Computed values

rev-vdW-DF2 gives Pb2FeN2 in I4/mmm a formation enthalpy of 0.60 eV/atom.